crystal, system, method, remark, result
gaseous Rh(acac)(chd), "name: (acetylacetonato)(1,3-cyclohexadiene)rhodium", G0W0@ωB97X-D3(BJ)//ωB97X-D3(BJ), not checked against measurements, "binding energy of occupied level 31 (counted from the highest, with levels of like energy grouped) 23.6 eV; binding energy of occupied level 32 (counted from the highest, with levels of like energy grouped) 24.3 eV; binding energy of occupied level 33 (counted from the highest, with levels of like energy grouped) 26.3 eV; binding energy of occupied level 34 (counted from the highest, with levels of like energy grouped) 31.0 eV"
gaseous MoO2H(iPr-amd), "name: (N,N'-diisopropylacetamidinato)hydridodioxomolybdenum", G0W0@ωB97X-D3(BJ)//ωB97X-D3(BJ), not checked against measurements, "binding energy of occupied level 31 (counted from the highest, with levels of like energy grouped) 30.0 eV"